Simulation summary

| Compound | Space group | Theory | Magnetic moment [μB per atom] |
|---|---|---|---|
| Ag3TiTaS6 | P3 | r2SCAN+rVV10 | 0.00 |
| ordered Mg0.5Zn1.5PtO4 | Cmm2 | DFT (r2SCAN) | 0.00 |